Crystal	Symmetry	Method	Result
monoclinic SnGaZr2	P21/m	r²SCAN	occupation n_5s per Sn atom 1.2; EF-referenced center of mass of the occupied Sn 5s partial DOS -8.05 eV; occupation n_5p per Sn atom 2.9; EF-referenced center of mass of the occupied Sn 5p partial DOS -2.96 eV
half-Heusler BiNiSc	-	r²SCAN	pressure coefficient of the band gap dE_g/dP 2.2 meV/GPa; calculated ∂Eg/∂(ln V) -0.22 eV; calculated hydrostatic deformation potential of the lowest direct gap (dE/d ln V) -2.52 eV; hydrostatic bulk modulus 99.3 GPa
monoclinic TiZr4Pb5O15	Cm	r²SCAN + SOC	spin splitting ΔEVB 17 meV; valence-band spin-splitting constant 0.34 eV Å; conduction-band spin splitting Δc 14 meV; spin-splitting parameter α of the conduction band 0.24 eV Å
monoclinic BiY4As2Se	P2/m	r²SCAN+rVV10	calculated band gap with SOC 0.00 eV
orthorhombic Au2Pd7Mn2	Imm2	r²SCAN	mean net atomic charge of Mn from Bader analysis 0.96 e; mean net atomic charge of Pd from Bader analysis -0.21 e; mean net atomic charge of Au from Bader analysis -0.23 e
tetragonal CuPt2ScSr	I-4m2	r²SCAN	first-neighbor distance r(Pt–Cu) 2.65 Å; first-neighbor distance r(Sc–Pt) 2.65 Å; first-neighbor distance r(Sr–Pt) 3.22 Å
monoclinic PtP2S6	C2	r²SCAN+rVV10	shear modulus G 19.7 GPa; Young's modulus E 49.2 GPa; transverse contraction ratio 0.25; ρ 4.00 g/cm³; hydrostatic bulk modulus 26.3 GPa; AU 5.6
hexagonal ZnIr	P-6m2	r²SCAN	wavelength of the dip in R(λ) 670 nm; minimum reflectance of the dip 49 %
orthorhombic ZnGdRbTe3	Cmcm	r²SCAN+rVV10	a-axis hole mass mh,a 0.20 m_e; effective mass of holes in the b direction 2.0 m_e; c-axis hole effective mass 2.0 m_e
triclinic AgV2P4O14	P-1	r²SCAN+U	net magnetization 0.1 μ_B/atom
orthorhombic Ag3SbCl8	C222	r²SCAN+rVV10	a-axis hole mass mh,a 0.63 m_e; c-axis hole effective mass 1.4 m_e; effective mass of holes in the b direction 14 m_e
orthorhombic BaZnC2N4	Pbca	r²SCAN	magnitude of the Zn quadrupole coupling constant 2.86 MHz; maximum zinc nuclear quadrupole resonance (NQR) frequency 0.762 MHz
monoclinic Bi4Au3	C2/m	r²SCAN+rVV10	Au 5d projected DOS at the Fermi level (states/eV per Au atom) 0.095; Bi 6s projected DOS at the Fermi level (states/eV per Bi atom) 0.029; Bi 6p projected DOS at the Fermi level (states/eV per Bi atom) 0.59
tetragonal UGeMoO6	P42nm	r²SCAN+U	local magnetic moment on U 1.00 μ_B; local magnetic moment on Mo 1.71 μ_B
orthorhombic Al4IrCoY2	Amm2	r²SCAN	bare Drude plasma energy 3.65 eV; lowest principal unscreened plasma frequency 3.07 eV; first (lowest) plasmon energy 15.42 eV; −Re(ε)/Im(ε) at a wavelength of 633 nm 0.02; total solar absorptance of an opaque surface 44 %; visible light transmittance of a 10 nm film 27 %
CsHg3Cl7	C2/m	r²SCAN + SOC	spin splitting ΔEVB 0.00 meV; valence-band spin-splitting constant 0.00 eV Å; conduction-band spin splitting Δc 0.00 meV; spin-splitting parameter α of the conduction band 0.00 eV Å